| formula | space group | functional | result |
|---|---|---|---|
| Al4LaY | No. 216 | r2SCAN | crystallographic density Dx 4.360 g/cm^3; average nearest-neighbor distance ⟨dNN⟩ 2.990 Å; a-axis length 7.998 Å; average of the 16 shortest interatomic distances from the La site 3.353 Å |
| MgBe4Te5 | No. 119 | r2SCAN | crystallographic density Dx 4.698 g/cm^3; average nearest-neighbor distance ⟨dNN⟩ 2.497 Å; a-axis length 4.084 Å; average of the 4 shortest interatomic distances from the Mg site 2.744 Å |